An O vacancy adjacent to O-site F in HfO$_{2}$ in Pca2$_{1}$, No. 29 (charge 0, spin 1/2, on the O site with 3 Hf at a mean 2.10 Å and the O site with 4 Hf at a mean 2.18 Å, about C1 symmetry, nucleus: Hf with 5 O at 2.05 to 2.33 Å and 1 F at 2.33 Å, with the most spin) was studied in PBEsol on HSE06 geometries (remark: the electron may be partly the host's own), where its net spin on the atom (in its Voronoi cell) equals 0.218 electrons.
Within r2SCAN on HSE06 geometries, Si-site Ti adjacent to Si-site P in 4H-SiC (4H polytype, charge 0, spin 1/2, on the quasi-cubic site of Si and the quasi-cubic site of Si, about C1 symmetry, nucleus: Si with 4 C at 1.84 to 1.90 Å, 3.19 Å from the atom with the most spin) is found to have a net spin on the atom (in its Voronoi cell) of 0.013 electrons.